- LiTaO2 in No. 194, gap: G0W0, wavelength: 365, period: 100, width: 30, height: 150: r2SCAN with the gap of G0W0@r2SCAN, with independent particles optical constant n of the film at a wavelength of 365 nm 3.17, 365 nm k value of the film 0.52